Computed values

Calculations on HfTaPd6 (P63/mmc) with r2SCAN yield a calculated density of 13.37 g/cm^3, an energy relative to the most stable decomposition products of 29 meV/atom, a cohesive energy (E_coh) of 5.52 eV atom⁻¹ and a N(EF) of 0.30 per eV per atom.